Computed values

According to r²SCAN, ordered Ba₀.₁Sr₀.₄Ca₀.₅ (P4/mmm) has a log moment slope with log volume of 1.26 and a hydrostatic bulk modulus of 13.9 GPa.
According to r²SCAN, ZnIr₃Fe₂ (P4/mmm) has a log moment slope with log volume of 0.38 and a hydrostatic bulk modulus of 242 GPa.
According to r²SCAN, Ta₄NiS₈ (P6₃/mmc) has a log moment slope with log volume of 0.83 and a hydrostatic bulk modulus of 78.1 GPa.
At the r²SCAN level, GaRu₅V₄ (P4/mmm) shows a log moment slope with log volume of 4.15 and a hydrostatic bulk modulus of 250 GPa.
According to r²SCAN, Al₂Co₉V (P4/mmm) has a log moment slope with log volume of 1.60 and a hydrostatic bulk modulus of 145 GPa.
At the r²SCAN+U level, manganese(II) metaphosphate (C2/c) shows a log moment slope with log volume of 0.03 and a hydrostatic bulk modulus of 54.8 GPa.
According to r²SCAN, Co₃Fe (I4/mmm) has a log moment slope with log volume of 0.50 and a hydrostatic bulk modulus of 200 GPa.
At the r²SCAN level, InCo₂Y₂ (Immm) shows a log moment slope with log volume of 1.53 and a hydrostatic bulk modulus of 70.7 GPa.
At the r²SCAN level, Al₈Fe₂La (Pbam) shows a log moment slope with log volume of 3.73 and a hydrostatic bulk modulus of 96.4 GPa.
According to r²SCAN+U, MnAgF₅ (P1̄) has a log moment slope with log volume of 0.07 and a hydrostatic bulk modulus of 27.1 GPa.
At the r²SCAN level, Sr2NiRh4Sb3 (P-4m2) shows a log moment slope with log volume of 2.00 and a hydrostatic bulk modulus of 108 GPa.
At the r²SCAN level, Al₄RuCo₃ (P4/mmm) shows a log moment slope with log volume of 5.87 and a hydrostatic bulk modulus of 180 GPa.
According to r²SCAN, HfTi2Zn9 (R-3m) has a log moment slope with log volume of 0.93 and a hydrostatic bulk modulus of 117 GPa.
At the r²SCAN+U level, SnCoBi₂O₆ (P2₁/c) shows a log moment slope with log volume of 0.02 and a hydrostatic bulk modulus of 154 GPa.
At the r²SCAN level, AgMnS2 (P63/mmc) shows a log moment slope with log volume of 0.57 and a hydrostatic bulk modulus of 56.4 GPa.
At the r²SCAN level, Ga₂ZnMn₃ (P4/mmm) shows a log moment slope with log volume of 0.90 and a hydrostatic bulk modulus of 86.8 GPa.
At the r²SCAN level, Cu₂PdCoSc₄ (R3̄m) shows a log moment slope with log volume of 1.93 and a hydrostatic bulk modulus of 100 GPa.
At the r²SCAN level, InFe₄Sc (F4̄3m) shows a log moment slope with log volume of 0.87 and a hydrostatic bulk modulus of 109 GPa.
At the r²SCAN+U level, NbZrMn₂O₈ (Cmmm) shows a log moment slope with log volume of 0.62 and a hydrostatic bulk modulus of 193 GPa.
According to r²SCAN, Zn₃Y₃Si (Imm2) has a log moment slope with log volume of -1.01 and a hydrostatic bulk modulus of 71.2 GPa.
According to r²SCAN, CoZrGe (Pnma) has a log moment slope with log volume of 2.36 and a hydrostatic bulk modulus of 148 GPa.
At the r²SCAN level, Mo₄CuGd₂KO₁₆ (C2/c) shows a log moment slope with log volume of 0.01 and a hydrostatic bulk modulus of 55.6 GPa.
According to r²SCAN+rVV10, Bi₅MnLa₃ (P6₃/mcm) has a log moment slope with log volume of 0.42 and a hydrostatic bulk modulus of 55.9 GPa.
According to r²SCAN, Zr3FeRu2 (P4/mmm) has a log moment slope with log volume of 2.83 and a hydrostatic bulk modulus of 170 GPa.